Computed values

* yttrium monosulphide, slab cut parallel to the (001) plane, about 11 Å thick, with Lu for the outermost Y: HSE06 hybrid DFT calculated band gap 0.00 eV
* tetragonal Ni2YZn4(001) (P42/mnm), 6.0 Å film: DFT (PBEsol) vacuum work function 4.09 eV
* orthorhombic Al8Co3Cu2 (Cmmm): HSE06 hybrid DFT D(E) averaged from about 0.4 eV below to about 0.4 eV above EF 0.245 states/eV per atom
* triclinic Ag9LaZn3 (P-1): DFT-LDA D(E) averaged from about 0.4 eV below to about 0.4 eV above EF 0.400 states/eV per atom